Sb_{Si} (site 1 of 4) in TiTaSi4 in C2, #5 (site fraction 1/20) was studied in DFT (PBEsol), where its DOS within ~0.4 eV of EF equals 0.457 states/eV per atom.
Within GFN1-xTB (tight binding), Sn_{Ge} (site 2 of 3) in ordered Si2.5Ge1.5C in Cm, #8 (site fraction 1/9) is found to have a DOS within ~0.4 eV of EF of 0.077 states/eV per atom.
Within DFT (PBEsol), moncheite (PtTe2) is found to have a DOS within ~0.4 eV of EF of 0.399 states/eV per atom.
A neutral Al vacancy (site 3 of 4) in CuAl7 in C2/m (24-atom cell) was studied in DFT (PBEsol), where its DOS within ~0.4 eV of EF equals 0.413 states/eV per atom.
Within r2SCAN meta-GGA, VNbCN in P3m1 (under -1.5% of biaxial strain in the (0001) plane) is found to have a DOS within ~0.4 eV of EF of 0.454 states/eV per atom.
Within rev-vdW-DF2, NbWSe4 in P-6m2, #187 is found to have a DOS within ~0.4 eV of EF of 0.408 states/eV per atom.
Hg_{In} in Ag6InSn in P4/mmm, #123 (site fraction 1/4) was studied in r2SCAN meta-GGA, where its DOS within ~0.4 eV of EF equals 0.292 states/eV per atom.
Within DFT (PBEsol), TiNiCd in P-62m is found to have a DOS within ~0.4 eV of EF of 0.946 states/eV per atom.
Within DFT (PBE), ordered Sn0.125Ge0.875 in P-43m, #215 is found to have a DOS within ~0.4 eV of EF of 0.062 states/eV per atom.
Al2NP in R-3m, #166 was studied in r2SCAN meta-GGA, where its DOS within ~0.4 eV of EF equals 0.173 states/eV per atom.
Within DFT (PBEsol), Sn3Si4 in R3m, #160 (remark: doubtful) is found to have a DOS within ~0.4 eV of EF of 0.176 states/eV per atom.
Within WC, VMoNi4 in C2/m, #12 is found to have a DOS within ~0.4 eV of EF of 0.809 states/eV per atom.